Computed values

When a Na dopant on a Sc site in ScAl₇N₈ in Cm, no. 8 (ordered phase of the alloy, optimal growth conditions for incorporation, chemical potentials of 0 eV (Na) and -3.33 eV (Sc) relative to their elemental references) is calculated with r2SCAN with HSE06 band edges + a polaron self-interaction correction (remark: the host itself is unstable; the chemical potentials are unsure; not checked against measurements), the E_f(q = -1, E_F = E_VBM) is 5.61 eV.